First-principles data

Sr₂TiNbO₆ (#123) was studied in PBE, where its calculated band gap equals 0.00 eV.

A 2D form of SnGeSe₂ (#11) (1 monolayer) was studied in LDA, where its calculated band gap equals 0.75 eV.